{"compound": "a 5-layer stack of MoSe2 in AbA CaC AbA CaC AbA stacking", "system": "sites lettered from the bottom, anions in capitals", "method": "optB86b-vdW", "remark": "not checked against measurements; sensitive to the choice of valence shells", "interlayer binding energy per interface [meV/Å^2]": 24.97}
{"compound": "monolayer PtS2 on a polar monolayer of α-In2Se3-type Ga2S3", "system": "1×1 on 1×1 cells, the polar layer strained to fit, the polar layer's dipole away from PtS2, which lies on its sixfold side", "method": "optB86b-vdW", "remark": "not checked against measurements; this method probably binds layers somewhat too strongly", "Eb [meV/Å^2]": 21.90}
{"compound": "5L WS2 stack with AbA BcB CaC BcB CaC stacking", "system": "registry given bottom first, anions in caps", "method": "optB86b-vdW", "remark": "not checked against measurements; this method probably binds layers somewhat too strongly", "interlayer binding energy per interface [meV/Å^2]": 25.10}
{"compound": "HfSSe(Se-Hf-S)/SnS2 on sliding AbC AcB → AbC BaC, HfSSe on top and its atoms listed from the bottom", "system": "sites labeled bottom to top, uppercase for anions and lowercase for cations, strained to the same lattice parameter", "method": "LDA", "remark": "not checked against measurements; the LDA lacks long-range dispersion", "Eb (AbC BaC stacking) [meV/Å^2]": 11.89}
{"compound": "a bilayer of GaSe-type Ga2SeTe (Te-Ga-Ga-Se from the bottom) on GaSe-type Ga2SeTe (Se-Ga-Ga-Te from the bottom) sliding from AbbA BccB to AbbA CaaC stacking", "system": "sites lettered from the bottom, anions in capitals", "method": "LDA", "remark": "not checked against measurements; the LDA lacks long-range dispersion", "Eb [meV/Å^2]": 10.02}
{"compound": "monolayer PtS2 on a polar monolayer of CuGaP2Se6", "system": "√3×√3 on 1×1 cells, rotated by 30°, the polar layer strained to fit, the polar layer's dipole towards PtS2, which lies on its side with the Cu", "method": "rev-vdW-DF2", "remark": "not checked against measurements; the polarity is only the starting one, as the polar layer doesn't keep both; sensitive to the choice of valence shells", "Eb [meV/Å^2]": 21.17, "spacing of the atomic planes bounding the van der Waals gap [angstrom]": 2.950}
{"compound": "single-layer WS2 on top of polar single-layer α-In2Se3", "system": "√7×√7 on 2×2 cells, rotated by 19°, the polar layer strained to fit, the polar layer's dipole towards WS2, which lies on its fourfold side", "method": "rev-vdW-DF2", "remark": "not checked against measurements; sensitive to the choice of valence shells", "Eb [meV/Å^2]": 14.67, "spacing of the atomic planes bounding the van der Waals gap [angstrom]": 3.310}
{"compound": "3-layer GaS slab stacked AbbA BaaB AbbA from bottom to top", "system": "registry given bottom first, anions in caps", "method": "rev-vdW-DF2", "remark": "not checked against measurements; this method probably binds layers somewhat too strongly", "interlayer binding energy per interface [meV/Å^2]": 15.75}
{"compound": "bilayer of GaSe-type GaInTe2 (Te-In-Ga-Te from the bottom) on GaSe-type GaInTe2 (Te-Ga-In-Te from the bottom) sliding from AbbA BccB to AbbA CaaC stacking", "system": "registry given bottom first, anions in caps", "method": "rev-vdW-DF2", "remark": "not checked against measurements; sensitive to the choice of valence shells", "Eb [meV/Å^2]": 15.92, "sliding activation barrier Ea [meV per unit cell]": 21.32, "activation energy per unit area for layer sliding [meV/Å^2]": 1.393, "maximum shear stress along the interlayer sliding path [MPa]": 292}
{"compound": "HfSSe (S-Hf-Se from the bottom) on HfS2 bilayer as its top layer slides from the AbC AbC into the AbC BcA stacking", "system": "sites labeled bottom to top, uppercase for anions and lowercase for cations, strained to the same lattice parameter", "method": "rev-vdW-DF2", "remark": "not checked against measurements; sensitive to the choice of valence shells", "interlayer binding energy (AbC AbC stacking) [meV/Å^2]": 18.97, "Eb for sliding from AbC AbC stacking [meV per unit cell]": 29.22, "sliding energy barrier per unit area, starting from AbC AbC stacking [meV/Å^2]": 2.539, "sliding energy barrier from AbC BcA stacking [meV per unit cell]": 2.88, "maximum interlayer shear stress for sliding out of AbC AbC stacking [MPa]": 472}
{"compound": "bilayer of GaSe-type GaInS2 (S-In-Ga-S from the bottom) on PtSe2 sliding from AbC AbbA to AbC BccB stacking", "system": "sites labeled bottom to top, uppercase for anions and lowercase for cations, strained to the same lattice parameter", "method": "LDA", "remark": "not checked against measurements; the LDA lacks long-range dispersion", "interlayer binding energy (in AbC AbbA stacking) [meV/Å²]": 11.12}
{"compound": "bilayer of H-WSTe (Te-W-S from the bottom) on H-WSTe (S-W-Te from the bottom) sliding from AbA BaB to AbA CbC stacking", "system": "registry given bottom first, anions in caps", "method": "rev-vdW-DF2", "remark": "not checked against measurements; sensitive to the choice of valence shells", "interlayer binding energy Eb (AbA BaB stacking) [meV/Å^2]": 25.02, "barrier to in-plane interlayer translation out of AbA BaB stacking [meV per unit cell]": 54.80, "sliding energy barrier per unit area from AbA BaB stacking [meV/Å^2]": 5.650, "sliding barrier height (initial stacking AbA CbC) [meV per unit cell]": 0.19, "peak interlayer shear stress on sliding from AbA BaB stacking [MPa]": 980}
{"compound": "bilayer of GaSe-type Ga2SSe (S-Ga-Ga-Se from the bottom) on PtSe2 sliding from AbC AccA to AbC BaaB stacking", "system": "sites labeled bottom to top, uppercase for anions and lowercase for cations, strained to the same lattice parameter", "method": "LDA", "remark": "not checked against measurements; the LDA lacks long-range dispersion", "interlayer binding energy (in AbC BaaB stacking) [meV/Å²]": 10.68}
{"compound": "a 6-layer stack of WSe2 in AbA CaC AbA BcB AbA BcB stacking", "system": "sites lettered from the bottom, anions in capitals", "method": "rev-vdW-DF2", "remark": "not checked against measurements; sensitive to the choice of valence shells", "interlayer binding energy per interface [meV/Å^2]": 22.49}
{"compound": "4-layer stack of BN in Ab Ba Ac Ca stacking", "system": "registry given bottom first, anions in caps", "method": "optB86b-vdW", "remark": "not checked against measurements; this method probably binds layers somewhat too strongly", "interlayer binding energy per interface [meV/Å^2]": 25.22}
{"compound": "SnSSe (S-Sn-Se from the bottom) on PtSe2 bilayer as its top layer slides from the AbC AbC into the AbC BcA stacking", "system": "sites labeled bottom to top, uppercase for anions and lowercase for cations, strained to the same lattice parameter", "method": "optB86b-vdW", "remark": "not checked against measurements; sensitive to the choice of valence shells", "interlayer binding energy (AbC AbC stacking) [meV/Å^2]": 22.93, "Eb for sliding from AbC AbC stacking [meV per unit cell]": 33.16, "sliding energy barrier per unit area, starting from AbC AbC stacking [meV/Å^2]": 2.753, "sliding energy barrier from AbC BcA stacking [meV per unit cell]": 20.82, "maximum interlayer shear stress for sliding out of AbC AbC stacking [MPa]": 645}
{"compound": "AbbA BccB-to-AbbA CaaC sliding transition of a parallel GaSe-type GaTe bilayer", "system": "registry given bottom first, anions in caps", "method": "LDA", "remark": "not checked against measurements; the LDA lacks long-range dispersion", "Eb [meV/Å^2]": 9.96}
{"compound": "a 4-layer stack of MoS2 in AbA CaC AbA BaB stacking", "system": "sites lettered from the bottom, anions in capitals", "method": "optB86b-vdW", "remark": "not checked against measurements; this method probably binds layers somewhat too strongly", "interlayer binding energy per interface [meV/Å^2]": 25.25}
{"compound": "AbbA-BccB-CaaC-AbbA-BccB-stacked 5-layer InSe", "system": "registry given bottom first, anions in caps", "method": "rev-vdW-DF2", "remark": "not checked against measurements; sensitive to the choice of valence shells", "interlayer binding energy per interface [meV/Å^2]": 15.87}
{"compound": "bilayer of GaSe-type Ga2SSe (S-Ga-Ga-Se from the bottom) on H-MoTe2 sliding from AbA BaaB to AbA CbbC stacking", "system": "sites labeled bottom to top, uppercase for anions and lowercase for cations, strained to the same lattice parameter", "method": "rev-vdW-DF2", "remark": "not checked against measurements; sensitive to the choice of valence shells", "interlayer binding energy (in AbA BaaB stacking) [meV/Å²]": 18.33, "sliding barrier (out of AbA BaaB stacking) [meV per unit cell]": 19.46, "sliding barrier per area (out of AbA BaaB stacking) [meV/Å²]": 1.732, "sliding barrier (out of AbA CbbC stacking) [meV per unit cell]": 10.48, "peak interlayer shear stress (out of AbA BaaB stacking) [MPa]": 372}
{"compound": "5-layer stack of H-MoTe2 in AbA CaC AbA CaC AbA stacking", "system": "registry given bottom first, anions in caps", "method": "rev-vdW-DF2", "remark": "not checked against measurements; sensitive to the choice of valence shells", "interlayer binding energy per interface [meV/Å^2]": 22.81}
{"compound": "a parallel bilayer of CdI2-type CaCl2 sliding from AbC AbC to AbC BcA stacking", "system": "sites lettered from the bottom, anions in capitals", "method": "optB86b-vdW", "remark": "not checked against measurements; this method probably binds layers somewhat too strongly", "interlayer binding energy (in AbC BcA stacking) [meV/Å²]": 13.81, "sliding energy barrier from AbC BcA stacking [meV per unit cell]": 22.79, "sliding barrier per area (out of AbC BcA stacking) [meV/Å²]": 1.592, "Eb for sliding from AbC AbC stacking [meV per unit cell]": 11.22}
{"compound": "bilayer of α-In2Se3-type In2S3 (fourfold side down) sliding from AbBcA BaAcB to AbBcA CbBaC stacking", "system": "registry given bottom first, anions in caps", "method": "rev-vdW-DF2", "remark": "not checked against measurements; rough, as the gap is nearly or fully closed; a layer's own planes slip at some shifts, so it may keep its form only by symmetry; this method probably binds layers somewhat too strongly", "interlayer binding energy (in AbBcA BaAcB stacking) [meV/Å²]": 16.42}
{"compound": "bilayer of ZrSSe (S-Zr-Se from the bottom) on GaSe sliding from AbbA BaC to AbbA CbA stacking", "system": "sites labeled bottom to top, uppercase for anions and lowercase for cations, strained to the same lattice parameter", "method": "rev-vdW-DF2", "remark": "not checked against measurements; sensitive to the choice of valence shells", "interlayer binding energy (in AbbA CbA stacking) [meV/Å²]": 17.61, "interlayer sliding barrier from the AbbA CbA stacking [meV per unit cell]": 23.49, "sliding barrier per area (out of AbbA CbA stacking) [meV/Å²]": 1.931, "sliding barrier starting from the AbbA BaC stacking configuration [meV per unit cell]": 6.69, "peak interlayer shear stress (out of AbbA CbA stacking) [MPa]": 385}
{"compound": "GaSe multilayer (N = 4) with stacking sequence (AbbA)(BaaB)(AbbA)(BaaB)", "system": "registry given bottom first, anions in caps", "method": "optB86b-vdW", "remark": "not checked against measurements; sensitive to the choice of valence shells", "interlayer binding energy per interface [meV/Å^2]": 18.58}
{"compound": "bilayer of GaSe-type GaInS2 (S-Ga-In-S from the bottom) on SnS2 sliding from AbC AccA to AbC BaaB stacking", "system": "sites labeled bottom to top, uppercase for anions and lowercase for cations, strained to the same lattice parameter", "method": "r2SCAN+rVV10", "remark": "not checked against measurements", "interlayer binding energy (in AbC AccA stacking) [meV/Å²]": 15.26, "sliding barrier height leaving AbC AccA stacking [meV per unit cell]": 17.11, "sliding barrier normalized by interface area, starting from AbC AccA stacking [meV/Å^2]": 1.457, "E_barrier for interlayer sliding out of AbC BaaB stacking [meV per unit cell]": 14.10}
{"compound": "bilayer of GaSe-type Ga2SSe (S-Ga-Ga-Se from the bottom) on SnS2 sliding from AbC AbbA to AbC BccB stacking", "system": "sites labeled bottom to top, uppercase for anions and lowercase for cations, strained to the same lattice parameter", "method": "optB86b-vdW", "remark": "not checked against measurements; sensitive to the choice of valence shells", "interlayer binding energy (in AbC AbbA stacking) [meV/Å²]": 19.48, "sliding barrier per unit cell out of AbC AbbA stacking [meV per unit cell]": 18.39, "areal sliding barrier from AbC AbbA stacking [meV/Å^2]": 1.570, "sliding barrier out of AbC BccB stacking [meV per unit cell]": 14.46, "peak interlayer shear stress (out of AbC AbbA stacking) [MPa]": 365}
{"compound": "antiparallel bilayer of H-WTe2 on HfS2 sliding from AbC AcA to AbC BaB stacking", "system": "sites labeled bottom to top, uppercase for anions and lowercase for cations, strained to the same lattice parameter", "method": "LDA", "remark": "not checked against measurements; rough, as the gap is nearly or fully closed; the LDA lacks long-range dispersion", "interlayer binding energy (in AbC AcA stacking) [meV/Å²]": 15.40}